Calculated properties

When the (001) face of Pd7Cu4In [P-1, #2] (13.2-Å-thick slab) is calculated with HSE06, the computed band gap is 0.00 eV.

We ran evGW0@r2SCAN on a neutral Se vacancy (site 3 of 3) in Zn4SSe3 [Cm] (32-atom cell) and found that its computed largest gap near EF is 3.126 eV and its computed energy gap between occupied and unoccupied states is 3.126 eV.